Calculated properties

Calculations on AlO(OH) (P63mc) with r2SCAN+rVV10 yield a volumetric mass density of 3.19 g/cm3, a formation energy with respect to competing phases of 29 meV per atom and a cohesive energy of 5.47 eV per atom. Experiment gives AlO(OH) (phase not stated) a density of 3.03 g/cm³.
Calculations on CuScTi9O20 (C2/m) with r2SCAN meta-GGA yield a B_0 of 179 GPa.